With DFT (PBEsol), we obtain for a sheet of Ge2TeSSe2 (remark: doubtful: it includes the strain energy of another functional's geometry) a mixing enthalpy ΔH_mix with respect to GeSSe and GeTeSe in the same 2D structure of 12.45 meV atom⁻¹.

Calculations on a two-dimensional crystal of ordered GeTe0.25S0.75Se with DFT (r2SCAN) (remark: doubtful) yield a mixing enthalpy ΔH_mix with respect to GeSSe and GeTeSe in the same 2D structure of 19.72 meV atom⁻¹.